DFT results

formula & case & theory & remark & result \\
\hline
amorphous InGaZnO4 & O atom (bonded to 3 In and 1 Zn; 3.43 Å from the defect) at an O vacancy (charge 0; the missing O was bonded to 1 In and 3 Zn; nearest metals In at 1.5 Å, Zn at 2.0 Å, Zn at 2.1 Å, Zn at 2.2 Å and Ga at 3.9 Å) & DFT-r2SCAN & such values missed their lab check; a learned potential made the glass; the sign means little, as η is near 1 & C_Q(¹⁷O) 2.38 MHz; electric field gradient asymmetry parameter 0.91 \\
non-crystalline In-Zn oxide of metal composition In:Zn = 1:3 & O atom (bonded to 1 In and 3 Zn; 2.55 Å from the defect) at an O vacancy holding one H (charge -1; as H on metal; the missing O was bonded to 1 In and 3 Zn; nearest metals Zn at 1.5 Å, Zn at 2.0 Å, Zn at 2.1 Å, In at 2.1 Å and In at 3.5 Å) & LAK on r2SCAN geometries & such values missed their lab check; a learned potential made the glass; it may ionize in a larger cell; metals trap two of the electrons, and in HSE06 such forms are almost never as stable as charge +1 & C_Q(¹⁷O) 2.95 MHz \\
non-crystalline In-Ga oxide of metal composition In:Ga = 1:1 & O atom (bonded to 1 In and 2 Ga; 2.75 Å from the defect) at an O vacancy (charge 0; the missing O was bonded to 3 In; nearest metals In at 1.8 Å, In at 2.0 Å, In at 2.0 Å, Ga at 3.2 Å and In at 3.6 Å) & DFT-r2SCAN & such values missed their lab check; a learned potential made the glass & C_Q(¹⁷O) 6.38 MHz; electric field gradient asymmetry parameter 0.31 \\
In-Ga-Zn oxide (amorphous, 4:2:3 metal atomic ratio) & O atom (bonded to 1 In and 2 Ga; 3.93 Å from the defect) at an O vacancy holding two H (charge 0; as two H on metals; the missing O was bonded to 3 In; nearest metals In at 1.9 Å, In at 2.2 Å, In at 2.3 Å, Zn at 2.9 Å and Zn at 3.2 Å) & LAK on r2SCAN geometries & such values missed their lab check; a learned potential made the glass & C_Q(¹⁷O) 4.98 MHz \\
In-Ga-Zn oxide (amorphous, 3:1:2 metal atomic ratio) & O atom (bonded to 2 In, 1 Ga and 1 Zn; 3.45 Å from the defect) at an O vacancy holding one H (charge +1; as H on metal; the missing O was bonded to 3 In; nearest metals In at 2.0 Å, In at 2.3 Å, In at 2.5 Å, Zn at 3.6 Å and In at 3.7 Å) & HSE06 on r2SCAN geometries & such values missed their lab check; a learned potential made the glass & C_Q(¹⁷O) -4.21 MHz \\
non-crystalline In-Ga oxide of metal composition In:Ga = 3:1 & O atom (bonded to 3 In at 2.04 to 2.13 Å), non-defective cell, melt-quench realization 3 & r2SCAN with semicore states & such values missed their lab check; a learned potential made the glass & C_Q(¹⁷O) 5.74 MHz \\
amorphous In-Ga oxide (In:Ga = 2:1) & O atom (bonded to 4 In; 2.76 Å from the defect) at an O vacancy holding one H (charge +1; as H on metal; the missing O was bonded to 2 In and 1 Ga; nearest metals In at 1.9 Å, In at 2.1 Å, Ga at 2.6 Å, Ga at 3.1 Å and Ga at 3.3 Å) & LAK on r2SCAN geometries & such values missed their lab check; a learned potential made the glass & C_Q(¹⁷O) -1.71 MHz \\
In-Ga-Zn oxide (amorphous, 1:3:6 metal atomic ratio) & O atom (bonded to 4 Zn; 3.52 Å from the defect) at interstitial H (charge -1; as a hydroxyl; nearest metals Zn at 2.4 Å, Zn at 2.5 Å, Ga at 2.8 Å, Ga at 2.9 Å and Zn at 2.9 Å) & LAK on r2SCAN geometries & such values missed their lab check; a learned potential made the glass; it may ionize in a larger cell; metals trap two of the electrons, and in HSE06 such forms are almost never as stable as charge +1 & C_Q(¹⁷O) 2.10 MHz \\
amorphous In-Ga-Zn oxide (In:Ga:Zn = 2:2:1) & O atom (bonded to 1 In and 2 Ga at 1.80 to 2.14 Å), defect-free, quenched sample 6 & r2SCAN with semicore states & such values missed their lab check; a learned potential made the glass & C_Q(¹⁷O) 5.23 MHz \\
In-Ga-Zn oxide (amorphous, 2:3:1 metal atomic ratio) & O atom (bonded to 2 Ga; 1.95 Å from the defect) at interstitial H (charge +1; as a hydroxyl; nearest metals Ga at 2.6 Å, Zn at 2.6 Å, Ga at 2.6 Å, Ga at 2.9 Å and Ga at 3.3 Å) & DFT-r2SCAN & such values missed their lab check; a learned potential made the glass; the sign means little, as η is near 1 & C_Q(¹⁷O) -4.89 MHz; electric field gradient asymmetry parameter 0.94 \\
In-Ga-Zn oxide (amorphous, 4:1:1 metal atomic ratio) & O atom (bonded to 4 In; 3.94 Å from the defect) at interstitial H (charge -1; as H on metal; nearest metals In at 1.8 Å, In at 1.9 Å, Zn at 3.1 Å, In at 3.3 Å and Ga at 3.3 Å) & LAK on r2SCAN geometries & such values missed their lab check; a learned potential made the glass; usually not the lowest form at this charge & C_Q(¹⁷O) -1.76 MHz \\
In-Ga-Zn oxide (amorphous, 2:1:2 metal atomic ratio) & O atom (bonded to 1 In and 3 Zn; 3.14 Å from the defect) at an O vacancy (charge 0; the missing O was bonded to 2 In and 2 Zn; nearest metals Zn at 1.8 Å, In at 1.9 Å, Zn at 2.2 Å, In at 2.5 Å and In at 2.9 Å) & LAK on r2SCAN geometries & such values missed their lab check; a learned potential made the glass; it may ionize in a larger cell & C_Q(¹⁷O) -1.73 MHz \\